- Gd3GaO6 (space group No. 36): r²SCAN formation energy -3.35 eV per atom
- Ti2WGa (space group No. 225): r²SCAN formation energy -0.28 eV per atom
- Al4GeO8 (space group No. 12): PBE0 formation energy -2.83 eV per atom
- Sc2Tc3Si4 (space group No. 14): r²SCAN formation energy -0.82 eV per atom
- Ti4GeN2 (space group No. 63): r²SCAN formation energy -1.42 eV per atom
- UMg3Ir4 (space group No. 123): r²SCAN formation energy -0.54 eV per atom
- ordered Hf1.5Ti0.5N (space group No. 12): r²SCAN formation energy -1.28 eV per atom
- Ca11Cd4In9 (space group Cmmm): r²SCAN formation energy -0.49 eV per atom
- CaHf2P3 (space group P-3m1): r²SCAN formation energy -1.45 eV per atom
- In2Zr3Te6 (space group C2/m): r²SCAN formation energy -0.83 eV per atom
- Ca5Ge3F (space group No. 140): r²SCAN formation energy -1.33 eV per atom
- KC2O2N5 (space group P21/c): r²SCAN formation energy 0.04 eV per atom
- ScV2O6 (space group P21): r2SCAN+U formation energy -2.78 eV per atom
- CaNi5 (space group P6/mmm): r2SCAN+rVV10 formation energy -0.06 eV per atom
- Pr6OsO12 (space group No. 148): r²SCAN formation energy -3.12 eV per atom
- Sc3MgO (space group Pm-3m): r²SCAN formation energy -1.32 eV per atom